crystal, space group, method, mean atomic volume [Å³ per atom]
Ca3Mn2Ir2O12, No. 1, r²SCAN+U, 11